Calculated properties

r²SCAN gives La2PdNiSn2 [P-6m2] (remark: doubtful: it relaxed to a cell whose proportions differ from the given one's by over 8%) an average volume per atom of 25.1 Å³/atom.

mBJ gives BaCF [C2/m] (sheared by +3% between the [100] and [010] axes) (remark: doubtful) an average electron effective mass of 1.14 m_e.

LDA predicts that rhombohedral perovskite KNbO3 (sheared by +1.5% between the [11-20] and [1-100] axes) has a calculated direct band gap of 2.381 eV.

PBEsol gives Mg2TiAl [P4/mmm] an elastic constant C13 of 42.17 GPa, an elastic constant C33 of 133.0 GPa, an elastic constant C44 of 66.97 GPa and a VRH Poisson's ratio of 0.234.

revPBE0 predicts that Tl2CdPbS4 [P4/nbm] (remark: doubtful: it includes the strain energy of another functional's geometry) has an E − E(I-42m ordering) of 4.511 meV per atom.

PBEsol gives CsHBr2 [I4/mcm] a lowest ω_opt(Γ) (< 0 if imaginary) of 25.54 cm-1, a ⟨ε_∞⟩ of 2.878, a direction-averaged n(0) of 1.697 and a refractive index difference n_e − n_o of -0.151.

PET-OMAD-S (machine-learned potential) predicts that Au3PSe4 [Pmn21] has a Hill shear modulus of 11.48 GPa, an E_VRH of 31.54 GPa, a VRH Poisson's ratio of 0.373, a polycrystalline longitudinal elastic wave velocity v_l of 2.607 km s⁻¹, a polycrystalline shear wave velocity of 1.172 km s⁻¹ and a θ_D from elastic constants of 137.8 K.

optPBE-vdW gives chalcopyrite CdSnAs2 [I-42d] (-1% uniaxial strain along [100]) a strain energy E_s of 0.373 meV per atom and an axial stress under uniaxial loading (tensile positive) of -0.362 GPa.

mBEEF gives TaNi3 [Pm-3m] a density of electronic states g(E) within roughly 0.2 eV on either side of the Fermi level of 1.922 states/eV per atom and a ⟨v_F⟩ of 1.446 10⁵ m/s.

optB88-vdW predicts that InPTe [C2/m] has a formation enthalpy of -0.07 eV atom⁻¹.

r²SCAN gives IrPtPd4Au2 [I4/mmm] (remark: doubtful: the average over energy may be far from the value at the Fermi level itself, and can even change the other way) a density of electronic states g(E) within roughly 0.2 eV on either side of the Fermi level of 1.189 states/eV per atom.

PBEsol gives PtGe3Ni2Si3 [Amm2] (8 GPa) (remark: doubtful) a density of electronic states g(E) within roughly 0.2 eV on either side of the Fermi level of 0.369 states/eV per atom.